Relaxed structures from a DFT study of Ta on Hf's site in HfZrO4 (Pc); polar orthorhombic phase, Hf and Zr in alternate (001) planes

They can include metastable forms, forms that only their symmetry keeps from distorting, and reference structures, such as a clean host or a free molecule. Many lattices were held, and may come from another functional. Learned potentials proposed many of the starting structures, and made any amorphous part.

A supercell with the defect (23 Hf, 96 O, 1 Ta and 24 Zr atoms, charge -1), relaxed in HSE06:
144
Lattice="-5.2731 -10.1022 5.0861 -5.25 5.0511 -10.1482 5.2808 -5.0511 -10.1641" pbc="T T T"
Zr -0.125 -1.189 -17.761
O -1.39 -4.867 -16.491
O -1.394 0.178 -16.483
O -0.706 -2.2 -15.958
Hf -2.423 -6.238 -15.234
Hf 0.205 -3.868 -15.23
Hf -2.426 -1.181 -15.226
O -3.811 -5.259 -13.977
O -1.178 -4.871 -13.973
O -3.792 -0.147 -13.986
O -1.157 0.178 -13.962
O -4.548 -7.931 -13.416
O -1.91 -7.233 -13.434
O -4.529 -2.905 -13.446
O 0.725 -2.852 -13.437
O -1.903 -2.165 -13.426
Zr -2.769 -8.915 -12.679
Zr -5.406 -6.246 -12.676
Zr -0.135 -6.237 -12.696
Zr -2.777 -3.854 -12.699
Zr 2.492 -3.87 -12.695
Zr -0.112 -1.156 -12.673
Zr -2.769 1.184 -12.674
O -4.032 -10.279 -11.385
O -1.399 -9.918 -11.405
O -4.037 -5.222 -11.432
O 1.232 -5.225 -11.425
O -1.39 -4.858 -11.416
O 3.857 -4.865 -11.411
O -4.012 -0.175 -11.431
O -1.387 0.193 -11.409
O -3.347 -7.887 -10.893
O -0.704 -7.248 -10.901
O -3.327 -2.856 -10.886
O 1.911 -2.842 -10.893
O -5.982 -2.217 -10.873
O -0.698 -2.184 -10.872
O -3.343 2.201 -10.875
O -5.967 -7.257 -10.85
Hf 0.193 -8.933 -10.161
Hf -2.444 -6.212 -10.178
Hf 2.831 -6.237 -10.159
Hf -5.069 -3.861 -10.155
Hf 0.188 -3.869 -10.155
Hf -2.443 -1.169 -10.16
Hf -5.073 1.153 -10.167
Hf -2.439 -11.262 -10.125
Hf -5.046 -8.917 -10.107
O -1.158 -9.919 -8.875
O -3.807 -5.226 -8.922
O 1.449 -5.23 -8.912
O -6.451 -4.86 -8.882
O -1.186 -4.855 -8.87
O 4.083 -4.88 -8.891
O -3.818 -0.173 -8.895
O -6.443 0.177 -8.877
O -1.189 0.182 -8.892
O -3.779 -10.246 -8.846
O 0.733 -7.921 -8.384
O -1.915 -7.227 -8.438
O 3.348 -7.231 -8.352
O -4.534 -2.854 -8.371
O 0.716 -2.878 -8.356
O -1.915 -12.288 -8.349
O -4.53 -7.909 -8.303
O -7.187 -7.233 -8.342
O -7.181 -2.178 -8.335
O -1.927 -2.178 -8.348
O -4.552 2.181 -8.349
Zr -0.147 -6.259 -7.654
Zr -0.15 -11.297 -7.61
Zr 2.494 -8.927 -7.63
Zr -5.411 -6.212 -7.602
Zr -8.05 -3.869 -7.602
Zr -2.804 -3.879 -7.587
Zr 2.482 -3.883 -7.612
Zr -5.405 -1.188 -7.603
Zr -0.169 -1.202 -7.613
Zr -2.782 1.186 -7.609
Zr -2.72 -8.834 -7.512
O 1.217 -5.263 -6.359
O -4.15 -5.099 -6.443
O 1.234 -10.288 -6.35
O -4.035 -10.231 -6.299
O -1.41 -9.999 -6.327
O -9.323 -5.232 -6.313
O -1.404 -4.959 -6.268
O -6.723 -4.879 -6.318
O -4.042 -0.17 -6.333
O -1.409 0.175 -6.331
O -0.814 -7.451 -6.027
O -0.72 -12.32 -5.786
O 1.905 -7.903 -5.807
O -5.974 -7.234 -5.778
O -8.62 -2.854 -5.785
O 1.91 -2.872 -5.805
O -3.346 -2.836 -5.793
O -5.98 -2.205 -5.804
O -0.728 -2.228 -5.8
O -3.348 2.21 -5.795
O -3.284 -7.849 -5.681
Hf 0.182 -13.982 -5.069
Hf -2.454 -11.29 -5.057
Hf 0.21 -8.952 -5.073
Hf -7.724 -6.23 -5.057
Hf -5.081 -3.897 -5.079
Hf 0.191 -3.91 -5.062
Hf -2.442 -1.18 -5.058
Hf -5.065 -8.888 -5.039
Ta -2.139 -6.279 -4.892
O -3.801 -5.27 -3.873
O -3.837 -10.307 -3.789
O -1.203 -9.912 -3.802
O -9.087 -5.233 -3.786
O -6.455 -4.873 -3.799
O -3.834 -0.166 -3.817
O -1.193 0.195 -3.809
O -1.291 -4.673 -3.732
O -1.927 -12.291 -3.26
O -7.193 -7.231 -3.263
O -4.564 -2.875 -3.277
O 0.706 -2.857 -3.277
O -4.589 -7.965 -3.206
O -2.002 -7.217 -3.164
O -1.962 -2.111 -3.228
Zr -0.19 -6.22 -2.63
Zr -2.816 -8.975 -2.487
Zr -5.409 -6.241 -2.539
Zr -2.82 -3.86 -2.537
Zr -0.163 -1.189 -2.53
O -4.047 -5.234 -1.274
O -4.059 -10.298 -1.24
O -1.425 -9.95 -1.246
O -1.412 -4.87 -1.241
O -3.361 -7.925 -0.686
O -5.988 -7.239 -0.704
O -3.362 -2.852 -0.706
O -0.72 -2.199 -0.711
Hf -2.46 -11.301 0.025
Hf -5.097 -8.918 0.016
Hf -2.43 -6.242 -0.004
O -3.836 -10.284 1.275
O -3.822 -5.237 1.255
O -4.573 -7.931 1.821
